Computed values

entrance-channel complex of the gas-phase WBr₅ + CH₃CH₂OH → W(CH₃CH₂O)Br₄ + HBr protolysis, spin-1/2 state by ωB97M-V//ωB97X-D3(BJ) (remark: not checked against measurements; strong spin-orbit coupling is left out) -> enthalpy at 298 K relative to the separated reactants -81.3 kJ/mol